compound & case & method & remark & log10 of the equilibrium fractional coverage by the intact molecule, ignoring reactions (250 °C) \\
\hline
bare noncrystalline HfO2 & (1-ethyl-1,4-cyclohexadiene)(ethylbenzene)ruthenium adsorbed, 1.19 nm² cell, gas at 10 Pa & transition-state theory on HSE06-D3(BJ)//r²SCAN+rVV10 & not checked against measurements; one patch of a glass that a learned potential made & 0.0 \\